First-principles data

r²SCAN with HSE06 band edges + a hydrogenic model with r²SCAN's band mass gives Al at the Sr position in cubic perovskite SrTiO3 (remark: the host's gap is unsure; this method missed its lab check) a donor level (+/0) above E_v of 3.33 eV and a donor level (+/0) below E_c of 0.00 eV.
DFT (LDA) predicts that ZrO2 (Pca2₁) doped with Ce at 12.5% of the cation sublattice (Zr28Ce4O64 SQS (one configuration), (111) film, in-plane strain +2% biaxial, single domain, long axis labelled 1, polarization axis labelled 3 with its sense taken from the fluorite parent) (remark: not checked against measurements) has an elastic stiffness coefficient c44 (Voigt notation) of 74 GPa, an elastic stiffness coefficient c55 (Voigt notation) of 64 GPa and an elastic stiffness coefficient c66 (Voigt notation) of 94 GPa.
r²SCAN+rVV10 predicts that F-covered Al(100) at a coverage of 3.1 F atoms/nm², starting from the clean surface (1.27 nm² supercell) (remark: a rebuilt layer, which a real surface needn't reach) has a pre-modification mean Bader charge, lifted surface Al bonded to 4 added F of 0.00 e and a mean q_Bader(Al) after modification, lifted surface Al bonded to 4 added F atoms of 2.62 e.
DFT-r2SCAN predicts that a Zn atom (bonded to 4 O at 1.90 to 2.10 Å) in reduced-density amorphous InGaZnO4 (ρ = 4.75 g cm⁻³) (melt-quench model no. 1, without defects) (remark: such values missed their lab check; a learned potential made the glass) has a ⁶⁷Zn C_Q of 26.8 MHz and an asymmetry parameter of the nuclear quadrupole interaction of 0.65.
rev-vdW-DF2 predicts that the reaction C2H4* → 2 CH2* on Si-terminated CoSi2(111) (remark: this method missed its lab check; the barrier may be too low, as DFT didn't follow the whole path) has an activation energy from the adsorbed reactant of 0.70 eV and an E_TS relative to the gas-phase reactant of -0.06 eV.
rev-vdW-DF2//r²SCAN+rVV10 gives the reaction N-SiH2(NEt2)* + H → N-SiH2(NEtCHMe)* + H2 (hydrogen abstraction by a radical; following N-H* + SiH2(NEt2)2 → N-SiH2(NEt2)* + HNEt2; the grafted Si is bonded to one NH of the surface) on β-Si3N4(0001) with mixed NH2 (6.0 per nm²) and NH (6.0 per nm²) termination (1.50 nm² supercell) (remark: not checked against measurements) an adsorption energy before reaction (negative if bound) of -0.16 eV, a reaction energy with both reactants and products at infinite separation of -0.75 eV, a pre-desorption reaction energy, from separated reactants to adsorbed products of -0.79 eV and an energy cost of desorbing the gaseous product from the surface of 0.05 eV.
HSE06 on r²SCAN geometries predicts that an In atom (neighbours O at 2.08, 2.09, 2.14, 2.18 and 2.19 Å; nearest metal Zn at 3.07 Å; 4.25 Å from the defect) at interstitial H (charge 0; as H on metal; nearest metals Zn at 1.7 Å, In at 2.3 Å, Zn at 2.4 Å, Zn at 2.6 Å and In at 3.2 Å) in amorphous In-Zn oxide (In:Zn = 2:1) (remark: a learned potential made the glass; the structure isn't a minimum in HSE06; this form is never the stable one in HSE06) has a s-channel spin population in the atom's projector augmented-wave sphere of -0.002 electrons, an α minus β p-electron population in the atom's PAW sphere of 0.000 electrons and an atomic d spin population ρ_d within the PAW radius of 0.001 electrons.
rev-vdW-DF2 predicts that Ti(CH3)Br3 adsorbed on Al-terminated γ-TiAl(110) has a r_max(C–H), adsorbate-internal bonds of 1.11 Å.